We ran r²SCAN on PrAuIn [P-62m] and found that its mean Bader basin volume (Pr) is 21.6 Å³, its mean Bader basin volume (Au) is 28.7 Å³ and its mean Bader basin volume (In) is 24.0 Å³.
When Sc3AgS [Pnma] is calculated with r²SCAN, the mean Bader basin volume (Sc) is 14.1 Å³, the mean Bader basin volume (Ag) is 35.7 Å³ and the mean Bader basin volume (S) is 24.7 Å³.
We ran r²SCAN+rVV10 on LiPbPaS4 [Imma] and found that its mean Bader basin volume (Li) is 4.4 Å³, its mean Bader basin volume (Pb) is 24.0 Å³, its mean Bader basin volume (Pa) is 18.9 Å³ and its mean Bader basin volume (S) is 34.2 Å³.
We ran r²SCAN on Ca3Ga2Sn2 [C2/m] and found that its mean Bader basin volume (Ca) is 15.7 Å³, its mean Bader basin volume (Ga) is 28.1 Å³ and its mean Bader basin volume (Sn) is 42.9 Å³.